According to DD-RSH-CAM, monoclinic K₂H₂Te (C2/c, #15) has a calculated band gap of 5.26 eV.
According to LDA, HfPdSn (Cmcm) (remark: doubtful: it includes the strain energy of another functional's geometry) has a formation energy of -0.63 eV per atom.
At the HSE level, rhombohedral GaIn₃O₆ (R3, #146) shows a volume of 11.8 Å³ per atom.
According to r2SCAN+D3(BJ), InGaSSe (Cm) (-2.25% biaxial strain in the (001) plane) has a lattice constant a of 10.71 Å, a lattice constant b of 3.726 Å, a lattice constant c of 5.112 Å, a density of 5.109 g/cm³, a mean distance to the nearest neighbour of 2.439 Å and a shortest distance from Ga to its first shell of neighbours of 2.351 Å.